According to r2SCAN+rVV10, the reaction Ru(acac)3 → C15H20O6Ru* + H* (by C-H scission; Ru(acac)3 = tris(acetylacetonato)ruthenium) at a full inhibitor layer of bis(dimethylamino)dimethylsilane (bound by SiMe2(NMe2)2 → SiC6H17N2* + ½ H2; 1.9 per nm²), less one molecule per cell, on clean (0001) surface of ruthenium (1.57 nm² cell) has a Bader charge of the reacting Ru atom at the transition state of 0.06 e, a Bader charge of the reacting C atom at the transition state of -0.10 e and a Bader charge of the reacting H atom at the transition state of -0.04 e.